First-principles data

Crystal & Case & Theory & Remark & Vertical optical transition energy for hole ionization at q = +2 [eV] \\
\hline
monoclinic HfO$_{2}$ & hydrogen at an interstitial site paired with a missing oxygen atom, 3-fold Hf-coordinated O site, mean distance 2.08 Å, total magnetic moment 1 μB for q = +2 and 0 μB for q = +1, metastable configuration for q = +2 & HISS & one charge is never the lowest (negative U); the pair isn't bound at some charges; the host also self-traps holes; such values missed their lab check & 1.99 \\